GW (G0W0@PBEsol) run on SbBr3 (space group C2/m), -2.4% uniaxial strain along [100] finished: computed smallest direct gap = 3.194 eV
PET-OMat-S (machine-learned potential) run on MnFePtNi (space group Cmmm) finished: shear modulus (Hill average) = 104.0 GPa, Young's modulus (Hill average) = 207.5 GPa, Poisson's ratio (Hill average) = -0.002, longitudinal speed of sound in a polycrystal = 4.077 km/s, transverse speed of sound in a polycrystal = 2.885 km/s, elastic Debye temperature = 405.4 K
PBEsol+D3 run on CaSrO4 (space group C2/m) finished: hole mass (harmonic mean over directions) = 1.231 m_e
HSE06@PBE run on SiGe5N8 (space group Pm), biaxially strained by +3% in the (001) plane, cell otherwise fixed finished: computed band gap = 3.27 eV
PBE+D3(BJ) run on 2H-WSSe finished: formation energy = -0.75 eV per atom
DFT (PBE) run on rhombohedral Al4C3 (space group R-3m), +4.5% equibiaxial strain in (0001) finished: computed band gap = 1.14 eV; vs lab value: unstrained Al4C3 (R-3m): band gap = 3.0 eV (approximate value)
PBE+D3(BJ) run on Mo2SeTe3 (space group P3m1), -2.25% equibiaxial strain in (0001) (remark: doubtful) finished: energy relative to the unstrained cell = 13.44 meV/atom
DFT (r2SCAN) run on YTaO2S2 (space group R-3m) (remark: doubtful) finished: density of states within about 0.2 eV of the Fermi level = 0.039 states/eV per atom